* individual Ru adatom on a one-atom-thick Al overlayer lattice-matched to its Ru(0001) substrate: r2SCAN+rVV10 (remark: the added element's arrangement is assumed) shortest distance to an Al atom at the transition state of the lowest-barrier hop 2.26 Å, Δz from the clean surface's topmost atom, at the saddle point of the hop with the lowest activation energy 1.70 Å, abs(m$_{s}$) of the adatom from Hirshfeld partitioning, saddle point of the lowest-barrier hop 0.00 μ_B
* amorphous In-Zn-O with In:Zn = 5:1, In atom (bonded to 5 O; 3.26 Å from the defect) at interstitial H (charge +1; as a hydroxyl; nearest metals In at 2.4 Å, In at 2.5 Å, In at 2.6 Å, In at 2.8 Å and In at 3.3 Å): DFT-r2SCAN (remark: such values missed their lab check, which had only other elements; a learned potential made the glass) C_Q(¹¹⁵In) 79 MHz, electric field gradient asymmetry parameter 0.32
* substitutional F at the O site in a-InGaZnO with In:Ga:Zn = 1:4:1, E$_{F}$ − E$_{CBM}$ = 0, vs. ½F$_{2}$ and ½O$_{2}$: DFT-r2SCAN (remark: a learned potential made the glass; not checked against measurements; some of its traps are shallow in r2SCAN, and may ionise in a larger cell) standard deviation of the site-dependent formation energy for the charge state q = -1 0.30 eV
* O vacancy in the vicinity of the a-In$_{3}$GaZn$_{2}$O$_{8}$/a-Al$_{2}$O$_{3}$ interface, 6.7 Å into the amorphous In3GaZn2O8 from interface 2, total charge +1, reaction: H in the O vacancy → the vacancy + H on a nearby anion: HISS (remark: one path at one site in one model; the products have a lower arrangement; not checked against measurements) reverse energy barrier 0.32 eV, reaction energy, ΔE 0.24 eV
* monoclinic ZrO$_{2}$ (space group P2$_{1}$/c), substitutional rhodium impurity at the zirconium site (RhZr), total magnetic moment 0 μB for q = -1 and 1 μB for q = -2: DD-r2SCAN (remark: one charge is never the lowest (negative U)) ΔQ (-1/-2) 2.47 amu^½ Å, peak atomic displacement for the -1/-2 charge-state pair 0.30 Å
* Si-terminated fluorite CoSi2(111) under a thin melt-quenched Ta layer, overlayer: 26 atoms/nm², samples averaged: 2, as-cut height of top layer over next (Co) layer: 0.77 Å, surface cell: 147 Å²: PBEsol + Boltzmann transport (remark: the same calculation in r2SCAN missed its lab check on pure metals; a learned potential made the layer; so thin a layer can crystallize, which makes the result depend on the cell) drift-momentum loss fraction 1 − p on electron scattering (specular = 0) 0.761, (ρ$_{film}$ − ρ$_{0}$)·t/2 for a thick film with two identical surfaces 14.14 μΩ cm nm
* 4H-SiC(0001), with one OH on each top Si atom, F atom (bonded to Hf) of intact adsorbed HfF4, coverage 1.02 per nm²: r2SCAN ΔSCF on r2SCAN+rVV10 geometries (remark: its lab check passed, but had no case like this; an idealized termination) binding energy E$_{b}$ of the fluorine 1s level with respect to the vacuum level of the surface without adsorbates (calibrated to one measured line) 688.71 eV
* hydroxylated ($\bar{1}$11) surface of monoclinic HfO$_{2}$ with 2.3 terminal and 2.3 bridging OH groups per nm², W atom (in F5W; bonded to 5 F, and to 2 O of the surface) of the adsorbed product of the step O-H* + WF6 → O-WF5* + HF, coverage 0.76 × 10¹⁴ cm⁻²: r2SCAN on r2SCAN+rVV10 geometries (remark: the product may have lower forms) ground-state Bader charge of W 3.17 e
* Sn$_{3}$PtBa (space group I4mm), r2SCAN-optimized geometry: r2SCAN + spin-orbit coupling + Boltzmann transport with a constant mean free path (remark: the same calculation in r2SCAN missed its lab check) Hall carrier density at 295 K from the absolute value of the average Hall coefficient 4.68 ×10²² cm⁻³, carrier Hall mobility normalised to a mean free path of 1 nm at 295 K 0.569 cm² V⁻¹ s⁻¹
* amorphous Al$_{2}$O$_{3}$ with 7.2 OH groups/nm², O atom (bonded to H and C, and to Al of the surface) of intact adsorbed tBuOH, coverage 0.90 × 10¹⁴ cm⁻²: HSE06 ΔSCF on r2SCAN+rVV10 geometries (remark: not checked against measurements; one small patch, and a learned potential made the glass; the surface is metastable, as it has a lower form) core-level O 1s binding-energy shift (relative to O bonded to H and C in gaseous tBuOH) 1.02 eV
* elementary step OSiO* + * → SiO* + O* on RuAl(100) with Al termination: optB88-vdW//rev-vdW-DF2 (remark: the same calculation in rev-vdW-DF2 missed its lab check) activation energy (E$_{a}$) relative to the adsorbed reactant state 1.39 eV
* gas-phase dissociative electron attachment e⁻ + SiCpH → SiH + Cp⁻: r2SCAN-D4//ωB97X-D3(BJ) (remark: not checked against measurements) thermodynamic energy threshold E$_{thr}$ at 0 K 1.33 eV
* gaseous BH2(tBu)⁺, doublet, rearranged, cation of: (tert-butyl)borane: ωB97X-D3(BJ) shortest B–H interatomic distance 1.184 Å, shortest B–C interatomic distance 1.770 Å
* otherwise H-covered Si(110), band of the Si-H stretch of SiH bonded to two Cl and Si (one mode per cell) at the reacting site after the step SiH2Cl2(g) → SiHCl2* + H* (at two bonded surface atoms (bare Si and bare Si)), 1.3 nm² cell: DFT-PBEsol (remark: not checked against measurements; the product may have lower forms) surface-normal component of the infrared intensity per cell 0.1 km/mol
* reaction Al(CH3)2* + CuCl* → Al(CH3)2Cl* + Cu* on Cu(111): harmonic transition-state theory on r2SCAN+rVV10//rev-vdW-DF2 (remark: the same calculation in rev-vdW-DF2 missed its lab check on barriers; the path may rise further; a lower minimum lies just before the saddle; only an estimate, as no saddle converged) log10(k$_{f}$/s⁻¹) at 200 °C, per site at unit coverages 12.6, log10(k$_{f}$/s⁻¹) at 300 °C, per site at unit coverages 12.5, log10(k$_{f}$/s⁻¹) at 400 °C, per site at unit coverages 12.5
* amorphous WO3 with 4.1 OH per nm² (a model of tungsten's native oxide) versus amorphous SiO2 with 4.1 OH per nm², initial uptake of tricarbonyl(trimethylenemethane)ruthenium after the inhibitor butylphosphonic acid (100 Pa; a layer with a one-molecule gap in each cell wherever it stays), precursor at 10 Pa: transition-state theory on HSE06-D3(BJ)//r2SCAN+rVV10 (no better than guessing on published processes) (remark: r2SCAN+rVV10 missed its lab check on sticking probabilities; first steps on ideal surfaces, not a film's selectivity; one patch of a glass that a learned potential made; the limits are for a further step that takes 1 s or no time; the reference surface relaxed to a lower form; the slab has a lower form; this approach missed its lab check on selectivity; uptake on SiO2 may be too high; uptake on oxidised W is rough) lower limit of log10 of the uptake rate on oxidised W over that on SiO$_{2}$ at 250 °C 10.3, lower limit of log10 of the uptake rate on oxidised W over that on SiO$_{2}$ at 350 °C 6.7, upper limit of log10 of the uptake rate on oxidised W over that on SiO$_{2}$ at 250 °C 12.1, upper limit of log10 of the uptake rate on oxidised W over that on SiO$_{2}$ at 350 °C 10.3
* initially bare InP(110), after adsorbing 8.2 HCl per nm², 1.47 nm² cell: r2SCAN+rVV10 (remark: a rebuilt layer, which a real surface needn't reach; this method missed its lab check on level shifts) valence-band maximum (VBM) of the upper half-slab on the absolute vacuum scale -6.58 eV, local LUMO energy in the slab's upper half (vacuum level as zero) -4.73 eV
* polar orthorhombic (Pca21) HfO2 with Cd on 3.12% of the cation sites and compensating vacancies on 1.56% of the O sites, stress-free, one quasi-random Hf31CdO63 cell: DFT-HSE06 (remark: not checked against measurements) theoretical band gap (counting any defect levels) 4.8 eV
* amorphous In2O3, O atom (of a hydroxyl; neighbours In at 2.25 Å (which has 5 O), In at 2.30 Å (6 O), In at 2.35 Å (6 O); H at 0.996 Å; 1.0 Å from the defect) at interstitial H (charge +1; as a hydroxyl; nearest metals In at 2.6 Å, In at 2.6 Å, In at 2.9 Å, In at 3.0 Å and In at 3.2 Å), 1 eV broadening, energy scale calibrated to ZnO's measured peak: r2SCAN with half a core hole (remark: such values missed their lab check; a learned potential made the glass) O K-edge absorption onset at a cross section of 0.25 Mb 533.09 eV, O K-edge XAS intensity-weighted average energy (IWAE, 528–548 eV) 539.56 eV, E$_{peak}$ (O K-edge XAS, peak 1 of 2) 534.9 eV, position of the 2nd of 2 oxygen K-edge absorption peaks 540.1 eV
* gaseous CoO: r2SCAN-D4//PBE0-D3(BJ) energy of the broken-symmetry doublet relative to the quartet 63.8 kJ/mol
* bare C54-TiSi2(001), reaction Ru(tmm)(CO)3 → Ru(CO)3* + tmm* (Ru(tmm)(CO)3 = tricarbonyl(trimethylenemethane)ruthenium) at a full inhibitor layer of butanethiol (bound by BuSH → C4H9S* + H*; 5.1 per nm²), 1.57 nm² cell, gas at 10 Pa: transition-state theory on rev-vdW-DF2//r2SCAN+rVV10 (remark: not checked against measurements; a surface atom is drawn up, over an unknown barrier; from a constrained structure, not a true saddle; its electronic state is in doubt; other bonds change too; the slab has a lower form; with estimated vibrations) activation energy for reaction out of the adsorbed state from the Arrhenius equation at 250 °C 3.84 eV, log10 k$_{fwd}$ (k$_{fwd}$ in s⁻¹, adsorbed reactant) at 250 °C -25.5, log10 of the reactive sticking coefficient at 250 °C -41.0
* Nb (space group Im$\bar{3}$m), interstitial nitrogen (N$_{\mathrm{i}}$): RPBE (remark: not checked against measurements) ΔE$_{f}$ relative to the most stable N site 0.00 eV
* amorphous In-Ga-Zn oxide (In:Ga:Zn = 2:1:1), O atom (bonded to 1 In, 1 Ga and 1 Zn; 2.96 Å from the defect) at an O vacancy holding one H (charge +1; as H on metal; the missing O was bonded to 2 In and 2 Zn; nearest metals Zn at 2.0 Å, In at 2.2 Å, In at 2.2 Å, Zn at 2.5 Å and Zn at 3.5 Å): DFT-r2SCAN (remark: not checked against measurements; a learned potential made the glass; without the cell's charged background, about 0.2 eV higher per unit of positive charge; with the core hole its sign may differ) O 1s XPS binding energy shift (initial-state approximation) referenced to the mean of all O sites in the defect-free film -0.17 eV, O 1s binding energy shift without final-state effects, relative to the same atom in the absence of the defect 0.22 eV
* COOH adsorbed on Ir(211): rev-vdW-DF2 nearest-neighbour O_ads–Ir_surf distance 2.12 Å, nearest-neighbour C_ads–Ir_surf distance 1.98 Å, maximum O–C bond distance in the adsorbate 1.33 Å, O–H bond length in the adsorbate 0.98 Å